Simulation summary

Q: What does r2SCAN give for a complex of F at an interstitial site and a Zr atom occupying a Hf lattice site in monoclinic hafnia (charge -1, atom: O with 2 Hf at 2.06 to 2.12 Å, 1 Zr at 2.10 Å, 1 F at 2.26 Å and 2 O at 2.46 to 2.65 Å, 2.1 Å from the defect)?
A: The ground-state Bader charge of O is -1.27 e and the Δq_Bader(O) relative to the pristine bulk is 0.02 e.